Compound, Theory, Remark, ΔE (surface-bond-breaking vs lowest-energy intact configuration) [eV]
"Mn_n (n = 3) on O-precovered Ru(0001) (¼ ML O in hcp hollows, 2×2 periodicity)", r2SCAN+rVV10, "the slab's magnetism may be an artefact; this method missed its lab check; reactions weren't searched for, so a lower one may exist", -1.67
cluster of 4 Re atoms on α-cristobalite SiO2(101) with 4.9 surface F per nm², r2SCAN+rVV10, "this method missed its lab check; reactions weren't searched for, so a lower one may exist", -4.55